At the DFT-PBEsol level, a free-standing 1.84 nm thick (11-20) film of Co (P63/mmc) (15 atomic layers) (remark: this method missed its lab check on elements' work functions) shows a work function of 4.52 eV.
According to DFT-r2SCAN, a freestanding NW (wire axis ∥ [100], D = 0.59 nm) of Si2Zr (Cmcm, orthorhombic) (6-atom Zr2Si4 repeat unit) (remark: this method missed its lab check on elements' work functions; magnetic here, unlike the bulk, perhaps spuriously) has a work function of 3.80 eV.